Q: What does r2SCAN+rVV10 give for Sr6Si2NCl [Fm-3m]?
A: The computed E_g^dir is 0.29 eV.

Task: estimate the r2SCAN+rVV10 result for C₂H₂F₅N₃S [#14].
Answer: computed E_g^dir 4.95 eV

Q: What does r2SCAN+rVV10 give for SrLaPSe [#160]?
A: The computed E_g^dir is 1.48 eV.

Task: estimate the r2SCAN+rVV10 result for C₁₀H₁₂ClN₃O [#2].
Answer: computed E_g^dir 3.29 eV